formula	space group	method	formation energy [eV/atom]
CdBaF₂Cl₂	R3̄m	PET-MAD-S 1.6+D3(BJ) (machine-learned potential)	-2.45